{"formula": "O interstitial near where Al₂O₃ meets the (0001) face of GaN", "case": "0.0 Å into the GaN from interface 2, the N face, (000-1), of GaN against Al2O3, bonded to 3 Ga at charge +2, bonded to 3 Al at charge -2", "xc": "HISS", "remark": "one site in one model; its depth differs with its charge; the same calculation in HSE06 missed its lab check", "transition level above valence band of GaN (0/-2) [eV]": 2.09}
{"formula": "m-HfO₂", "case": "Si_Hf–In_Hf pair, lowest-energy configuration for each charge state", "xc": "HSE06", "remark": "not checked against measurements", "change in formation energy at a hydrostatic volume change of -1.5% (charge -1, Fermi level at the valence band top) [meV]": 69, "change in formation energy at a hydrostatic volume change of +1.5% (charge -1, Fermi level at the valence band top) [meV]": -58, "change in formation energy at -2% biaxial strain in the (001) plane (charge -1, Fermi level at the valence band top) [meV]": -87, "change in formation energy at +2% biaxial strain in the (001) plane (charge -1, Fermi level at the valence band top) [meV]": -65, "change in formation energy at -1% strain under uniaxial stress along [100] (charge -1, Fermi level at the valence band top) [meV]": 96, "change in formation energy at +1% strain under uniaxial stress along [100] (charge -1, Fermi level at the valence band top) [meV]": -104}